Calculated properties

low-density amorphous InGaZnO4 (4.75 g/cm³), O atom (bonded to 2 In, 1 Ga and 1 Zn; 3.13 Å from the defect) at an O vacancy (charge 0; the missing O was bonded to 3 In; nearest metals In at 1.7 Å, In at 1.9 Å, In at 2.0 Å, Zn at 3.1 Å and Zn at 3.4 Å) by r2SCAN (remark: such values missed their lab check; a learned potential made the glass; the sign means little, as η is near 1) → ¹⁷O quadrupole coupling C_Q (eQV_zz/h) 1.97 MHz, asymmetry parameter of the nuclear quadrupole interaction 0.93